Calculated properties

formula	space group	case	functional	remark	result
single oxygen vacancy with 2 extra H near the amorphous HfO$_{2}$/amorphous SiO$_{2}$ heterointerface (model 2)	-	1.0 Å into the amorphous HfO2 from interface 1	HISS	one site in one model; a metastable level in HSE06; the same calculation in HSE06 missed its lab check	transition level above valence band of amorphous HfO2 (+2/+1) 5.36 eV; transition level above valence band of amorphous HfO2 (+1/0) 2.32 eV
rock-salt GaN doped with 8.33 at.% Fe (cation basis)	-	stress-free, one quasi-random Ga44Fe4N48 cell	r2SCAN+rVV10	not checked against measurements; an electronic state is unsure	lattice constant a 4.215 Å
In-Ga-Zn oxide (amorphous, 1:1:4 metal atomic ratio)	-	Ga atom (bonded to 4 O; 3.53 Å from the defect) at an O vacancy with one H 4.2 Å away (charge -1; as H on metal; the missing O was bonded to 1 In and 3 Zn; the metals nearest to the vacant site are Ga at 1.5 Å, In at 1.8 Å, Zn at 2.5 Å, Zn at 2.6 Å and Zn at 3.3 Å)	LAK on r2SCAN geometries	such values missed their lab check; a learned potential made the glass; metals trap two of the electrons, and in HSE06 such forms are almost never as stable as charge +1	quadrupole coupling C_Q of ⁷¹Ga -13.1 MHz
reaction ScCl3(g) + 7/2 Si2Cl6(g) → ScSi(s) + 6 SiCl4(g)	-	-	ωB97M-V with measured sublimation enthalpies and rev-vdW-DF2's formation energy of the solid	this method missed its lab check	reaction enthalpy at 298 K -0.67 eV
4H-SiC	P63mc	P on C's site next to interstitial C, on the hexagonal site of C, net spin 0 μB at charge +1 and 1 μB at charge 0	DD-r2SCAN	may be a broken-symmetry spin state; it has rearranged away from the named sites; such values missed their lab check	relaxation energy (charge +1, from the geometry of charge 0) 1.37 eV; Huang Rhys factor (charge +1, from the geometry of charge 0) 32; effective phonon energy (charge +1, along the +1/0 configuration coordinate) 41 meV; relaxation energy (charge 0, from the geometry of charge +1) 0.58 eV; Huang Rhys factor (charge 0, from the geometry of charge +1) 10; effective phonon energy (charge 0, along the +1/0 configuration coordinate) 52 meV
In-Ga-Zn oxide (amorphous, 5:1:3 metal atomic ratio)	-	Zn atom (bonded to 4 O; 3.76 Å from the defect) at an O vacancy holding one H (charge +1; as H on metal; the missing O was bonded to 4 In; nearest metals In at 2.0 Å, In at 2.0 Å, In at 2.3 Å, In at 3.6 Å and In at 3.6 Å)	LAK on r2SCAN geometries	such values missed their lab check; a learned potential made the glass; the sign means little, as η is near 1	quadrupole coupling C_Q of ⁶⁷Zn 19.5 MHz
amorphous SiO_x (x = 1.75) in a supercell of composition Si$_{40}$O$_{70}$	-	reaction Si-O + HCl → Si-Cl + H-O of one molecule with one Si-O bond, at one 1.63 Å bond picked as typical, with the attacked Si bonded to 4 O, and the leaving O to 2 Si at an angle of 137° to the bond	rev-vdW-DF2 on r2SCAN+rVV10 geometries	barely checked against measurements; the glass is a bond-switching model; probably about 0.2 eV too low, to judge by coupled cluster on molecules	transition-state energy (relative to the free gas and the empty glass) 1.43 eV; activation barrier (from the molecule's lowest state beside the bond) 1.60 eV
WN(0001)/w-Al$_{0.86}$Sc$_{0.14}$N(0001)/WN(0001) junction in short circuit with W termination of both electrodes	-	8 cation planes thick, ordered alloy with zigzag chains of the rarer cation, NiAs-type WN strained to fit the film, abrupt single-domain model, at the interface that the polarization points toward	r2SCAN+rVV10	not checked against measurements	distance from the film's outermost cations to the electrode's first plane 2.61 Å; buckling of the electrode's first plane 0.29 Å; Bader charge of the nearer half of the electrode -4.54 e/nm²; mean Bader charge of the film's outermost N -2.31 e; greatest height of the film's N beyond its outermost cations -0.45 Å